{"compound": "monoclinic ZrO2", "space_group": "P21/c", "system": "Al on Zr's site", "method": "HSE", "remark": "not checked against measurements", "highest stable charge [e]": 1, "lowest stable charge [e]": -1}
{"compound": "single Cu adatom at an A-type step on Cu(111) with Ta in every other edge site", "method": "transition-state theory on PBEsol with r2SCAN+rVV10's prefactor", "remark": "the same calculation in r2SCAN+rVV10 missed its lab check on barriers; the added element's arrangement is assumed; only a scale, as the barrier is under 3 kT", "rate per path of hopping on the terrace (25 °C) [s⁻¹]": 1.6e+11, "rate per path of hopping on the terrace (100 °C) [s⁻¹]": 2.6e+11, "rate per path of hopping on the terrace (250 °C) [s⁻¹]": 4.7e+11, "rate per path of hopping on the terrace (400 °C) [s⁻¹]": 6.5e+11}
{"compound": "t-ZrO2:Ga (P42/nmc) with 6.25% Ga on the cation sublattice and 1.56% charge-compensating V_O on the O sublattice", "system": "epitaxially strained to the (111) plane of the polar phase at 0% biaxial strain, in its own lowest-energy orientation, single Zr30Ga2O63 SQS", "method": "r²SCAN", "remark": "the same calculation in r2SCAN+rVV10 missed its lab check", "mean static permittivity (at fixed strain)": 47.9, "static permittivity normal to the film (at fixed strain, with its fourfold axis at about 55° to the film's normal)": 44.6, "lowest principal static permittivity (at fixed strain)": 19.0, "middle principal static permittivity (at fixed strain)": 58.2, "highest principal static permittivity (at fixed strain)": 66.4}
{"compound": "the reaction Ti(CH3)F3* + H* → TiF3* + CH4* on Al-terminated Al3Ti(110)", "method": "RPBE//rev-vdW-DF2", "remark": "this method puts whole depositions too far uphill", "reaction energy (each species adsorbed separately) [eV]": -0.30}
{"compound": "aniline adsorbed on fluorinated wurtzite ZnO(10-10), with 11.9 F per nm²", "system": "not dissociated, surface concentration 0.75E14 cm-2", "method": "r2SCAN+rVV10", "remark": "the surface is metastable, as it has a lower form; a bond of the surface opens", "net Bader charge on the adsorbate [e]": 0.18, "vacuum level shift on adsorption [eV]": -1.28}
{"compound": "α-Al2O3", "system": "F_O–H_i complex, charge -1, spin 1/2, about C1 symmetry, nucleus: Al with 1 F at 1.82 Å and 5 O at 1.91 to 2.06 Å, 2.66 Å from the atom with the most spin", "method": "DD-PBE0 on HSE06 geometries", "remark": "this charge is never the stable one", "quadrupole coupling eQVzz/h of ²⁷Al [MHz]": 3.70, "net spin on the atom (in its Voronoi cell) [electrons]": 0.156}
{"compound": "isolated system of one neutral krypton atom and one neutral lead atom", "system": "projectile: Pb, target: Kr at rest, energy: lab frame, scattering: classical, potential: repulsive part, state: lowest found", "method": "scalar-relativistic r2SCAN", "remark": "not checked against measurements", "nuclear stopping cross section (at 347 eV) [eV Å²]": 802, "nuclear stopping cross section (at 1042 eV) [eV Å²]": 1510, "nuclear stopping cross section (at 3473 eV) [eV Å²]": 2840, "nuclear stopping cross section (at 10418 eV) [eV Å²]": 4630}
{"compound": "amorphous InGaZnO4 with a low mass density of 5.53 g cm⁻³", "system": "O atom (bonded to 1 In, 1 Ga and 1 Zn; 2.67 Å from the defect) at an O vacancy (charge 0; the missing O was bonded to 1 In, 1 Ga and 2 Zn; nearest metals Ga at 1.6 Å, Zn at 1.8 Å, In at 2.2 Å, Zn at 2.6 Å and Ga at 3.5 Å)", "method": "r²SCAN", "remark": "not checked against measurements; a learned potential made the glass; with the core hole its sign may differ", "initial-state O 1s binding-energy shift (relative to its element's mean in the defect-free film) [eV]": -0.07, "initial-state O 1s binding-energy shift (relative to the same atom without the defect) [eV]": 0.17}
{"compound": "reaction Al(N(CH3)2)3F* → Al(N(CH3)2)2F* + N(CH3)2* on Al-terminated γ-TiAl(110)", "method": "harmonic transition-state theory on RPBE//rev-vdW-DF2", "log10 of the forward rate constant in s⁻¹ (200 °C)": 8.5, "log10 of the forward rate constant in s⁻¹ (300 °C)": 9.3, "log10 of the forward rate constant in s⁻¹ (400 °C)": 9.9, "log10 of the backward rate constant in s⁻¹ (300 °C, per site at unit coverages)": 1.8}
{"compound": "ScCl3⁻ formation through loss of neutral PH3 in DEA to gaseous ScCl3(PH3)", "method": "B2GP-PLYP-D3(BJ)//ωB97X-D3(BJ)", "remark": "not checked against measurements", "thermochemical threshold energy at 0 K [eV]": -0.75}
{"compound": "Nb_Zr in free-standing monolayer 1T-ZrS2", "method": "rev-vdW-DF2", "remark": "such values missed their lab check", "transition level above valence band (+1/0) [eV]": 0.75, "transition level below conduction band (+1/0) [eV]": 0.39, "transition level relative to the vacuum level (+1/0) [eV]": -5.85, "transition level above valence band (0/-1) [eV]": 1.17, "transition level below conduction band (0/-1) [eV]": -0.03, "transition level relative to the vacuum level (0/-1) [eV]": -5.42}
{"compound": "H_O (one H on an O site) in amorphous In-Ga-Zn oxide with In:Ga:Zn = 2:1:2", "system": "average over sites", "method": "HSE06 (relaxed in HSE06) + transition-state theory with r2SCAN prefactors", "remark": "a learned potential made the glass; not checked against measurements; in r2SCAN it would probably ionise first at some sites", "log10 of the lowest-barrier hop's rate per second (charge +1, from H on metal to a hydroxyl, at 100 °C)": -2.8, "log10 of the lowest-barrier hop's rate per second (charge +1, from H on metal to a hydroxyl, at 250 °C)": 1.7, "log10 of the lowest-barrier hop's rate per second (charge +1, from H on metal to a hydroxyl, at 400 °C)": 4.3}
{"compound": "vacuum-separated HfO2 (001) slab containing 6 cation planes and constructed from the non-centrosymmetric orthorhombic structure (space group Pca2_1)", "system": "P along [001], double-sided H2O adsorption (3 per face) with 1 H⁺ removed at P+ and re-adsorbed at P−, all per 26 Å² cell", "method": "r2SCAN+rVV10", "remark": "not checked against measurements", "polar displacement in the film's middle as a share of the bulk's (along the bulk's direction) [%]": 108, "polar displacement of the cations relative to the anions in the film's middle (in-plane magnitude) [Å]": 0.004, "polar displacement of the cations relative to the anions in the film's middle (toward the positive face) [Å]": 0.312}
{"compound": "outward diffusion of O at the Ir(111) surface", "system": "the most weakly bound atom of an adsorbed layer of 10.3 O atoms/nm² (6 per cell), with the others left on the surface, from its most stable site 2.15 to 4.3 Å deep to that up to 2.15 Å deep", "method": "RPBE on rescaled rev-vdW-DF2 geometries", "remark": "not checked against measurements", "overall barrier (without zero-point energy) [eV]": 1.93}
{"compound": "rock salt Ga0.75Sc0.25N with La on 4.17% of the cation sites", "system": "stress-free, one quasi-random Ga34Sc12La2N48 cell", "method": "GGA-PBEsol", "remark": "the same calculation in r2SCAN+rVV10 missed its lab check", "energy relative to the wurtzite phase [meV per formula unit]": 447.0}
{"compound": "polar Pca2₁ phase of Hf0.5Zr0.5O2 with 6.25 cat.% Y and compensating vacancies on 1.56% of O sites", "system": "film orientation (001), biaxial strain +3%, alloy model: one Hf15Zr15Y2O63 SQS, domain state: single, tensor axes: 1 = long axis, 3 = P direction from the fluorite reference", "method": "r2SCAN+rVV10", "clamped-ion piezoelectric constant e33 [C/m²]": 0.52, "internal-strain part of the piezoelectric constant e33 [C/m²]": -2.90, "clamped-ion elastic constant C33 [GPa]": 399}